D023 ZrAl3 in I4/mmm, at 6 GPa by GGA-PBE -> density of states within about 0.2 eV of the Fermi level 0.259 states/eV per atom
NbZrF6 in Fm-3m, cubic, (001)-plane biaxial strain: +3% by PW91 -> density of states within about 0.2 eV of the Fermi level 1.107 states/eV per atom
FePd in Pm-3m by rSCAN (remark: not the ground state) -> density of states within about 0.2 eV of the Fermi level 1.078 states/eV per atom, mean Fermi velocity 3.672 10⁵ m/s, spin polarisation near the Fermi level -72.71 %, largest spin moment on one atom 3.428 μB [experimental value: FePd (CuAuI type, P4/mmm): ordered moment = 2.85 μB (for Fe)]
GaInAsSb in R3m, rhombohedral, +2% uniaxial strain parallel to [0001] by GGA-PBEsol -> density of states within about 0.2 eV of the Fermi level 0.131 states/eV per atom, energy relative to the unstrained cell 2.935 meV/atom, uniaxial stress, positive in tension 1.649 GPa